DFT results

rev-vdW-DF2 with HSE06 band edges gives an antimony-on-germanium substitution in cristobalite-like germanium diselenide in I4̄2d (each chemical potential set to the energy per atom of the pure element) (remark: not checked against measurements) a defect formation energy E^f for a mid-gap Fermi level of 0.89 eV and an equilibrium charge state for a mid-gap Fermi level of -1 e. rev-vdW-DF2 with HSE06 band edges gives a rhodium-on-zinc substitution in wurtzite zinc oxide (each chemical potential set to the energy per atom of the pure element) (remark: not checked against measurements) a defect formation energy E^f for a mid-gap Fermi level of 3.90 eV and an equilibrium charge state for a mid-gap Fermi level of 2 e.